PBEsol+DMFT predicts that trigonal PdTeSe (space group P3m1) has a largest paramagnetic-state d-shell local moment at long times of 0.028 μB, a maximum equal-time d-shell moment of 0.875 μB and a quasiparticle mass renormalization of 1.025.
PBEsol+DMFT gives Hf2TiMnAl3 (space group P6mm) (-2% uniaxial strain along [11-20]) a largest paramagnetic-state d-shell local moment at long times of 1.937 μB, a maximum equal-time d-shell moment of 2.723 μB and a quasiparticle mass renormalization of 2.309.
PBEsol+DMFT predicts that tetragonal GaMoTa (space group I4mm) has a largest paramagnetic-state d-shell local moment at long times of 0.031 μB, a maximum equal-time d-shell moment of 1.728 μB and a quasiparticle mass renormalization of 1.061.
PBEsol+DMFT gives tetragonal Pd₄GeSi (space group P4/mmm) a largest paramagnetic-state d-shell local moment at long times of 0.018 μB, a maximum equal-time d-shell moment of 0.756 μB and a quasiparticle mass renormalization of 1.020.
PBEsol+DMFT gives TiMoPt6 (space group P4/mmm) a largest paramagnetic-state d-shell local moment at long times of 0.856 μB, a maximum equal-time d-shell moment of 1.975 μB and a quasiparticle mass renormalization of 1.341.
PBEsol+DMFT predicts that orthorhombic TiW₄Ta (space group Cmm2) has a largest paramagnetic-state d-shell local moment at long times of 0.256 μB, a maximum equal-time d-shell moment of 1.639 μB and a quasiparticle mass renormalization of 1.093.
PBEsol+DMFT gives tetragonal AlMnRh₂ (space group P4/mmm) a largest paramagnetic-state d-shell local moment at long times of 3.836 μB and a maximum equal-time d-shell moment of 3.961 μB.
PBEsol+DMFT gives TiAu2 (space group I4/mmm) a largest paramagnetic-state d-shell local moment at long times of 0.406 μB, a maximum equal-time d-shell moment of 1.685 μB and a quasiparticle mass renormalization of 1.470.
PBEsol+DMFT gives orthorhombic VWC₂ (space group Amm2) a largest paramagnetic-state d-shell local moment at long times of 0.270 μB, a maximum equal-time d-shell moment of 1.749 μB and a quasiparticle mass renormalization of 1.198.
PBEsol+DMFT predicts that cubic PdRuP (space group F4̄3m) has a largest paramagnetic-state d-shell local moment at long times of 0.064 μB, a maximum equal-time d-shell moment of 1.478 μB and a quasiparticle mass renormalization of 1.134.
PBEsol+DMFT predicts that rhombohedral NiIr₄Si₂ (space group R3̄m) ((0001) in-plane biaxial strain of +4.5%, no out-of-plane cell relaxation) has a largest paramagnetic-state d-shell local moment at long times of 0.255 μB, a maximum equal-time d-shell moment of 1.060 μB and a quasiparticle mass renormalization of 1.292.
PBEsol+DMFT gives tetragonal Zn₄RuMn (space group P4/mmm) a largest paramagnetic-state d-shell local moment at long times of 2.799 μB and a maximum equal-time d-shell moment of 3.093 μB.